DFT results

Y2CuAgSe4 (space group Pm) | DFT-r2SCAN | energy relative to the composition-weighted average of YCuSe2 and YAgSe2 in their P3m1 forms: 9.331 meV per atom